Simulation summary

Q: What does r2SCAN give for Bi2O9Si3 [P63/m, hexagonal]?
A: The mean linear thermal expansion (200 K) is 5.2 ppm/K, the mean linear thermal expansion (300 K) is 5.9 ppm/K, the mean linear thermal expansion (400 K) is 6.4 ppm/K, the mean linear thermal expansion (500 K) is 6.7 ppm/K, the mean linear thermal expansion (700 K) is 7.1 ppm/K and the mean linear thermal expansion (1000 K) is 7.4 ppm/K.

Q: What does r2SCAN give for X2-lutetium oxyorthosilicate [C2/c, monoclinic]?
A: The mean linear thermal expansion (1000 K) is 7.4 ppm/K and the mean linear thermal expansion (1300 K) is 7.5 ppm/K.